Calculated properties

1. Si vacancy with added 4 H near the interface of nitrided SiO2 on 4H-SiC(11-20), 2.2 Å deep in the 4H-SiC, measured from interface 1: HISS (remark: one site in one model; the defect moves or rebonds away from this site; not checked against measurements) energy required to remove 4 H as free atoms, with the charge staying at +2 12.93 eV, binding energy (positive if bound) relative to 4 free H atoms (Fermi level at the VBM of 4H-SiC) 13.12 eV